DFT results

We ran r2SCAN on orthorhombic ZrLi₄S₃O [Cmc2₁] (-1.6% uniaxial strain along [100]) and found that its calculated band-gap energy is 3.03 eV.